Computed values

amorphous In-Zn-O with In:Zn = 1:1, O atom (bonded to 3 In and 1 Zn at 1.98 to 2.18 Å), quenched sample no. 1, free of defects by LAK on r2SCAN geometries (remark: such values missed their lab check; a learned potential made the glass) => nuclear quadrupole coupling constant C_Q of ¹⁷O 1.64 MHz
α-cristobalite SiO2(101) with 4.9 single silanols per nm², band of the Si-O stretch of OH bonded to Si (mixed with the motion of the slab's own bonds; the higher in wavenumber of 2 such; one mode per cell) at the reacting site after the step O-H* + SiMe2(NMe2)2 → O-SiMe2(NMe2)* + HNMe2, 1.6 nm² cell by r2SCAN+rVV10 (remark: such values missed their lab check in r2SCAN+rVV10; the product may have lower forms) => wave number (harmonic) 966 cm^-1
Mo(110), with half a layer of O in threefold hollows (2×1), C atom (in CO; bonded to O, and to 2 Mo of the surface) of reacted Mo(CO)6 (split into C5MoO5 (on Mo and O) and CO (on Mo)), coverage 0.89 per nm² by r2SCAN ΔSCF on r2SCAN+rVV10 geometries (remark: its lab check passed, but had no case like this; other products may be lower) => C 1s BE (vs. E_F, one-point calibration to experiment) 285.20 eV
Ti2Cd in I4/mmm, r2SCAN structure by HSE06 => mean Fermi velocity v_F 4.94 ×10⁵ m/s
pristine m-HfO2(001), ordered monolayer of the sulfonic acid C4H10O3S (R-SO3H → RSO3* + H*, R = butyl, H* on a surface anion), packing density 2.53 molecules/nm², 2 per supercell by optB88-vdW on rev-vdW-DF2 geometries (remark: not checked against measurements; includes a rearrangement of the surface) => monolayer formation energy per molecule from the uncoated substrate and the vapor (negative values favorable) -3.48 eV
surface step CH3NC(CH3)NCH2* + O* → CH3NC(CH3)NCH* + OH* on the (10-15) face of ruthenium by rev-vdW-DF2 (remark: not checked against measurements) => reaction energy with each species adsorbed separately 0.34 eV
gas-phase protolysis MoCp(CO)2(NO) + CH3OH → Mo(CH3O)(CO)2(NO) + CpH by ωB97X-D3(BJ) => Δ_rS(298 K, 1 bar) 19.6 J/(mol K), reaction zero-point energy change ΔE_ZPE -4.5 kJ/mol
free-standing brookite TiO2(100) slab with 5 cation layers, bare slab, Miller indices for a 9.2 × 5.4 × 5.1 Å cell by one-shot HSE06 on r2SCAN+rVV10 orbitals and geometries (remark: not checked against measurements; the k-mesh can miss a band edge) => ionisation energy I measured to the upper of the slab's two vacuum levels 8.91 eV, E_vac − E_VBM at the surface with the lower E_vac 8.75 eV
m-zirconia, Os_Zr defect, spin magnetic moments of 1 and 2 μB in charge states +3 and +2, respectively by HSE06 (remark: the host also self-traps holes; such energies were too low in their lab check) => vertical valence-band-to-defect transition energy, initial charge +3 1.59 eV
wurtzite GaN with Sc on 16.7% of the cation sites, (0001) film at +2% biaxial strain, one quasi-random Ga40Sc8N48 cell by r²SCAN (remark: not checked against measurements) => static dielectric tensor component ε_11 = ε_22 at constant strain (3 ∥ c) 10.76, c-axis static dielectric constant, strain-clamped 12.54
TiSi2(001) (Strukturbericht C54, clean surface), C atom (bonded to 3 H and C) of intact adsorbed EtSH, coverage 0.64 × 10¹⁴ cm⁻² by r2SCAN on r2SCAN+rVV10 geometries (remark: the thin slab distorts; the surface is metastable, as it has a lower form) => Bader atomic charge q(C) in the electronic ground state 0.01 e
amorphous In-Zn-O with In:Zn = 1:3, O atom (neighbours In at 2.11 Å (which has 5 O), Zn at 2.12 Å (4 O), In at 2.17 Å (5 O), In at 2.20 Å (6 O); 2.89 Å from the defect) at an O vacancy (charge +1; the missing O was bonded to 2 In and 2 Zn; nearest metals In at 2.0 Å, Zn at 2.4 Å, In at 2.5 Å, Zn at 2.7 Å and Zn at 2.8 Å) by HSE06 on r2SCAN geometries (remark: not checked against measurements; a learned potential made the glass; it may ionize in a larger cell; this form is never the stable one in HSE06) => ¹⁷O Fermi contact term -70.9 MHz, oxygen-17 principal hyperfine parameter A of smallest magnitude -59.8 MHz, principal ¹⁷O hyperfine coupling constant of intermediate magnitude -60.5 MHz, principal ¹⁷O hyperfine coupling constant of largest magnitude -92.3 MHz
InGaZnO4 quenched into the amorphous state at 270 K ps⁻¹, quenched sample no. 8, free of defects by r2SCAN ΔSCF (remark: such values missed their lab check; a learned potential made the glass) => change in the average core-level separation E_b(O 1s) − E_b(In 3d) compared with the In2O3 crystal -0.01 eV, change in the average O 1s − Ga 2p binding energy difference relative to crystalline β-Ga2O3 -0.44 eV, change in the average core-level separation E_b(O 1s) − E_b(Zn 2p) compared with the ZnO crystal -0.64 eV
amorphous In-Zn-O with In:Zn = 1:2, Zn atom (bonded to 4 O; 2.94 Å from the defect) at an O vacancy holding one H (charge +1; as H on metal; the missing O was bonded to 2 In and 2 Zn; nearest metals Zn at 1.9 Å, In at 2.1 Å, In at 2.3 Å, Zn at 2.9 Å and Zn at 3.5 Å) by HSE06 on r2SCAN geometries (remark: such values missed their lab check; a learned potential made the glass; the sign means little, as η is near 1) => electric quadrupole interaction constant C_Q(⁶⁷Zn) -28.4 MHz
gaseous MoCp2F⁺, singlet, cation of: bis(cyclopentadienyl)fluoromolybdenum by ωB97X-D3(BJ) => distance from the Mo centre to the nearest ligand C atom 2.270 Å, maximum centre-to-ligand Mo–C distance 2.339 Å, r(Mo-F) 1.864 Å, cyclopentadienyl–molybdenum–cyclopentadienyl angle 139 °, Cp(centroid)–Mo–F angle 110 °
iridium (Ir) in Fm-3m, (111)[11-2] shear at a constant hydrostatic pressure of 8 GPa, other stress components relaxed, stress and strain relative to the hydrostatic state by r²SCAN (remark: past the first instability in r2SCAN) => d_min(Ir–Ir) at peak stress (neighbor pairs of the unstrained lattice) 2.66 Å, length of the longest original Ir–Ir bond at the stress maximum 2.93 Å
oxidation of the Si–Ge bond in SiH2(GeH3)-GeH3 (a cluster model of SiGe) by aqueous H2O2 in the presence of NH3, 3 extra waters included explicitly, relative to the preassociated etchant at 1 M, multistep oxidation path by LC-ωPBE-D3(BJ)/SMD//B3LYP-D4 (remark: this method missed its lab check; ωB97M-V's barriers for Ge and SiGe are far above those from measured etch rates) => Gibbs free energy barrier at 25 °C (largest rise from the reactants or any preceding minimum) 114.0 kJ/mol, lg(k/s⁻¹) per bond from Eyring theory at 25 °C and c(preassociated etchant) = 1 mol/L -7.2
C at the Mo(110)/TiN(111) coincidence interface with Ti-terminated TiN, ground-state interstitial site, one solute per 0.98 nm² of interface, 14:13 surface-cell match, rotation angle 0.8°, TiN under 0.2% and -2.7% in-plane strain by r²SCAN (remark: not checked against measurements; an idealized interface, with no sites tried inside the TiN) => ΔE_seg from a bulk Mo interstitial site (negative = attractive) -2.32 eV
SiHF2(ads) → SiF2(ads) + H(ads) on NiSi(111) with mixed Ni/Si termination by rev-vdW-DF2 => length of the breaking Si-H bond in the transition state 1.93 Å, magnitude of the imaginary frequency at the transition state in the rigid-slab approximation 145 cm^-1, net Bader charge of the adsorbate at the transition state -0.43 e, ΔE_ZPE‡ for the forward reaction -0.08 eV
gaseous NbOBr3, name: tribromooxoniobium by binary-encounter-Bethe (BEB) theory on Hartree-Fock orbitals with an ωB97M-V threshold (remark: not checked against measurements; Hartree-Fock's electronic state may differ from DFT's) => total electron impact ionisation cross-section at 12 eV 0.139 Å², total electron impact ionisation cross-section at 15 eV 2.01 Å², total electron impact ionisation cross-section at 20 eV 6.05 Å², total electron impact ionisation cross-section at 30 eV 11.0 Å², total electron impact ionisation cross-section at 50 eV 14.8 Å², total electron impact ionisation cross-section at 70 eV 15.5 Å²
aqueous-phase Si–C scission by HF2⁻ in the Si(CH2SiH3)2(OH)-CH2SiH3 cluster model of SiC or SiCO, 3 added explicit waters, c(etchant) = 1 mol/L, along the associative path by PBE0-D3(BJ)/SMD//B3LYP-D4 (remark: this method missed its lab check) => Gibbs free energy barrier at 25 °C (largest rise from the reactants or any preceding minimum) 156.8 kJ/mol, decadic logarithm of the Eyring–Polanyi rate per bond in s⁻¹ at 25 °C with etchant at 1 mol dm⁻³ -14.7
CHC adsorbed on Rh(111) by rev-vdW-DF2 (remark: this method missed its lab check) => reaction energy of formation from gaseous CH4 and gaseous H2 2.44 eV
coherently strained Al0.25Ga0.75N on GaN(0001), Ga atom (bonded to 4 N at 1.95 to 1.96 Å; 1.0 Å into the GaN from the interface at the Ga face (0001) of GaN) in a stack by r2SCAN ΔSCF on HSE06 geometries (remark: atoms' shifts narrowly missed their lab check; one small model of the interface; the alloy is an ordered stand-in) => Ga 2p binding energy shift relative to the average inside the GaN layer 0.06 eV
Si(001)-(2×1):H at an in-plane strain of +3.0%, reaction SiH2(g) + H* → SiH3* (insertion in a surface bond) at a surface Si atom, 2.51 nm² slab cell by ωB97M-V//r2SCAN+rVV10 (remark: not checked against measurements; a structure isn't fully relaxed) => reaction energy with the separated reactants as the zero of energy, to the product -2.68 eV
subsurface interstitial O under the Ru/Si-terminated CsCl-type RuSi(110) surface, 1.4 O atoms/nm², most stable site up to 2.15 Å deep by BEEF-vdW on rescaled rev-vdW-DF2 geometries (remark: the same calculation in rev-vdW-DF2 missed its lab check on pure metals) => ΔE_abs of O vs. gas-phase H2O − H2 (negative = exothermic) 3.25 eV, E_rel with respect to O_ads 3.32 eV
Si–N bond cleavage by aqueous OH⁻ in the silicon nitride cluster model Si(NHSiH3)F2-NHSiH3, 3 added explicit waters, c(etchant) = 1 mol/L, along the associative path by PBE0-D3(BJ)/SMD//B3LYP-D4 (remark: this method missed its lab check; in ωB97M-V/SMD it lies below a neighboring minimum, so is no barrier from that side) => Gibbs energy of the third activated complex (breaking of the Si-N bond and transfer of H) minus that of the separated reactants at 25 °C 2.3 kJ/mol
amorphous In-Ga-Zn oxide (In:Ga:Zn = 1:2:1), Zn atom (neighbours O at 1.87, 1.91 and 2.01 Å; nearest metal Ga at 3.11 Å; 2.41 Å from the defect) at an O vacancy (charge +1; the missing O was bonded to 1 In, 2 Ga and 1 Zn; nearest metals Ga at 1.8 Å, In at 2.4 Å, Ga at 2.4 Å, Zn at 2.4 Å and Ga at 3.5 Å) by LAK on r2SCAN geometries (remark: a learned potential made the glass; this form is never the stable one in HSE06) => site-projected s spin magnetisation (PAW sphere) 0.001 electrons, l = 1 projected spin population in the atom's PAW augmentation sphere 0.005 electrons, spin-up minus spin-down d occupation in the atom's PAW sphere 0.007 electrons
V_O in a-In-Ga-O (In:Ga = 1:1), structure 2, 180 atoms per cell by r2SCAN + transition-state theory (remark: a learned potential made the glass; not checked against measurements; corrected for the glass's own relaxation) => log10 of the effective defect diffusivity in cm²/s at 100 °C, Fermi level at the conduction band minimum, including trapping at charge 0 -18.3, log10 of the effective defect diffusivity in cm²/s at 200 °C, Fermi level at the conduction band minimum, including trapping at charge 0 -14.9, log10 of the effective defect diffusivity in cm²/s at 300 °C, Fermi level at the conduction band minimum, including trapping at charge 0 -12.6, log10 of the effective defect diffusivity in cm²/s at 400 °C, Fermi level at the conduction band minimum, including trapping at charge 0 -11.1
atomic F adsorbed on the clean NiAl(110) surface, coverage of 1.08 × 10¹⁴ cm⁻² by rev-vdW-DF2 (remark: the same calculation in r2SCAN+rVV10 missed its lab check) => ΔE_ads (negative means binding) -4.88 eV, E_ad referenced to 0.5 F2 -3.70 eV
bare TiN(100) surface, trimethoxy(propyl)silane adsorbed, lateral cell area: 1.16 nm² by RPBE//r2SCAN+rVV10 (remark: not checked against measurements; crowded by its periodic images) => molecular adsorption energy (negative if bound) 0.46 eV
short-circuited Ru(0001)/wurtzite ZnO(0001)/Ru(0001) capacitor, 8 cation planes thick, hcp Ru strained to fit the film, abrupt single-domain model by r2SCAN+rVV10 (remark: not checked against measurements; carriers spilled into the film in r2SCAN+rVV10, so barriers and fields reflect a pinned band edge, not the interface) => bulk-normalized out-of-plane polarization at the film's midplane 103 %
cleavage by F⁻ in water of the Si–N bond of a corner Si(NH2)-NH unit in the silicon nitride cage cluster Si4(NH)6 with its remaining corners capped by H, 3 added explicit waters, c(etchant) = 1 mol/L, along the associative path by B3LYP-D4/C-PCM (remark: this method missed its lab check; ωB97M-V's Si-N barriers are far below those from measured etch rates) => ΔG at 25 °C from the lower to the upper of the two points defining the ωB97M-V barrier 52.7 kJ/mol